Calculated properties

Calculations on Ag on C's site in 4H-SiC [P63mc] (on the 2b site with 4 Si neighbours at a mean 1.88 Å) with HSE06 hybrid DFT yield a nearest-neighbour distance dNN of Ag (neighbour: Si), charge +3 of 2.32 angstrom, an Ag off-site displacement, q = +3 of 0.06 angstrom, a nearest-neighbour distance dNN of Ag (neighbour: Si), charge +2 of 2.28 angstrom, an Ag off-site displacement, q = +2 of 0.20 angstrom, a nearest-neighbour distance dNN of Ag (neighbour: Si), charge +1 of 2.22 angstrom and an Ag off-site displacement, q = +1 of 0.35 angstrom. Calculations on a substitutional Ag impurity at the Ge site (Ag_Ge) in zinc-blende Ge0.5Si0.5 with DD-RSH-CAM yield a nearest-neighbour distance dNN of Ag (neighbour: Si), charge +1 of 2.41 angstrom, an Ag off-site displacement, q = +1 of 0.16 angstrom, a nearest-neighbour distance dNN of Ag (neighbour: Si), charge 0 of 2.40 angstrom, an Ag off-site displacement, q = 0 of 0.07 angstrom, a nearest-neighbour distance dNN of Ag (neighbour: Si), charge -1 of 2.37 angstrom and an Ag off-site displacement, q = -1 of 0.04 angstrom.